Calculated properties

Within binary-encounter-Bethe (BEB) theory on G0W0 levels//ωB97X-D3(BJ), gaseous AlH2(NHMe) (name: dihydrido(methylamido)aluminium) (remark: not checked against measurements) is found to have an electron energy at the peak of the ionization cross section of 66 eV.

Within binary-encounter-Bethe (BEB) theory on G0W0 levels//ωB97X-D3(BJ), gaseous PF4 (name: phosphorus tetrafluoride) (remark: not checked against measurements) is found to have an electron energy at the peak of the ionization cross section of 115 eV.

gaseous Zn(dmp)2 (name: bis(3-dimethylaminopropyl)zinc) was studied in binary-encounter-Bethe (BEB) theory on Hartree-Fock orbitals with an ωB97M-V threshold (remark: not checked against measurements), where its electron energy at the peak of the ionization cross section equals 78 eV.

gaseous PH(NMe2) (name: (dimethylamido)hydridophosphorus) was studied in binary-encounter-Bethe (BEB) theory on G0W0 levels//ωB97X-D3(BJ) (remark: not checked against measurements), where its electron energy at the peak of the ionization cross section equals 68 eV.

gaseous F2 (name: fluorine) was studied in binary-encounter-Bethe (BEB) theory on G0W0 levels//ωB97X-D3(BJ) (remark: not checked against measurements), where its electron energy at the peak of the ionization cross section equals 125 eV.

Within binary-encounter-Bethe (BEB) theory on G0W0 levels//ωB97X-D3(BJ), gaseous GaCl2(NSi2H6) (name: dichloro(disilylamido)gallium) (remark: not checked against measurements) is found to have an electron energy at the peak of the ionization cross section of 68 eV.

Within binary-encounter-Bethe (BEB) theory on G0W0 levels//ωB97X-D3(BJ), gaseous SiHFBrI (name: bromofluoroiodosilane) (remark: not checked against measurements) is found to have an electron energy at the peak of the ionization cross section of 65 eV.

Within binary-encounter-Bethe (BEB) theory on G0W0 levels//ωB97X-D3(BJ), gaseous GeMe3 (name: trimethylgermanium) (remark: not checked against measurements) is found to have an electron energy at the peak of the ionization cross section of 65 eV.

Within binary-encounter-Bethe (BEB) theory on G0W0 levels//ωB97X-D3(BJ), gaseous AsH(tBu) (name: (tert-butyl)hydridoarsenic) (remark: not checked against measurements) is found to have an electron energy at the peak of the ionization cross section of 66 eV.

Within binary-encounter-Bethe (BEB) theory on Hartree-Fock orbitals with an ωB97M-V threshold, gaseous TeMe(NEt2) (name: (diethylamido)(methyl)tellurium) (remark: not checked against measurements) is found to have an electron energy at the peak of the ionization cross section of 69 eV.

Within binary-encounter-Bethe (BEB) theory on G0W0 levels//ωB97X-D3(BJ), gaseous AlH3(PH3) (name: trihydrido(phosphine)aluminium) (remark: not checked against measurements) is found to have an electron energy at the peak of the ionization cross section of 56 eV.

gaseous GeH2(NMe3) (name: dihydrido(trimethylamine)germanium) was studied in binary-encounter-Bethe (BEB) theory on G0W0 levels//ωB97X-D3(BJ) (remark: not checked against measurements), where its electron energy at the peak of the ionization cross section equals 65 eV.

Within binary-encounter-Bethe (BEB) theory on G0W0 levels//ωB97X-D3(BJ), gaseous BHF2 (name: difluoroborane) (remark: not checked against measurements) is found to have an electron energy at the peak of the ionization cross section of 110 eV.

gaseous InEtCl2 (name: dichloro(ethyl)indium) was studied in binary-encounter-Bethe (BEB) theory on G0W0 levels//ωB97X-D3(BJ) (remark: not checked against measurements), where its electron energy at the peak of the ionization cross section equals 72 eV.

Within binary-encounter-Bethe (BEB) theory on G0W0 levels//ωB97X-D3(BJ), gaseous SiMe3(NC4H8) (name: trimethyl(pyrrolidino)silane) (remark: not checked against measurements) is found to have an electron energy at the peak of the ionization cross section of 71 eV.

gaseous AsOF2 (name: difluorooxoarsenic) was studied in binary-encounter-Bethe (BEB) theory on G0W0 levels//ωB97X-D3(BJ) (remark: not checked against measurements), where its electron energy at the peak of the ionization cross section equals 101 eV.

gaseous InH2(tBu) (name: (tert-butyl)dihydridoindium) was studied in binary-encounter-Bethe (BEB) theory on G0W0 levels//ωB97X-D3(BJ) (remark: not checked against measurements), where its electron energy at the peak of the ionization cross section equals 72 eV.

gaseous PhNHMe (name: N-methylaniline) was studied in binary-encounter-Bethe (BEB) theory on G0W0 levels//ωB97X-D3(BJ) (remark: not checked against measurements), where its electron energy at the peak of the ionization cross section equals 72 eV.

gaseous Si(OH)2(OEt) (name: ethoxodihydroxosilicon) was studied in binary-encounter-Bethe (BEB) theory on G0W0 levels//ωB97X-D3(BJ) (remark: not checked against measurements), where its electron energy at the peak of the ionization cross section equals 82 eV.

Within binary-encounter-Bethe (BEB) theory on G0W0 levels//ωB97X-D3(BJ), gaseous SiMe(OH)2 (name: dihydroxo(methyl)silicon) (remark: not checked against measurements) is found to have an electron energy at the peak of the ionization cross section of 78 eV.

Within binary-encounter-Bethe (BEB) theory on G0W0 levels//ωB97X-D3(BJ), gaseous Al(acac) (name: (acetylacetonato)aluminium) (remark: not checked against measurements) is found to have an electron energy at the peak of the ionization cross section of 72 eV.

Within binary-encounter-Bethe (BEB) theory on G0W0 levels//ωB97X-D3(BJ), gaseous InMe2Ph (name: dimethyl(phenyl)indium) (remark: not checked against measurements) is found to have an electron energy at the peak of the ionization cross section of 71 eV.